Simulation summary

Compound, System, Theory, Remark, Infrared intensity per cell for polarization perpendicular to the surface [km/mol]
α-cristobalite SiO2(101) with a single-silanol density of 4.9 nm⁻², "band of the antisymmetric deformation of CH3 bonded to Si (6 modes per cell) at the reacting site before the step O-SiMe3* + WF6 → O-WF5* + SiMe3F (earlier: SiMe3(NMe2) binds at O-H and loses NMe2 as HNMe2), lateral cell size 1.6 nm²", r2SCAN+rVV10, not checked against measurements, 9.9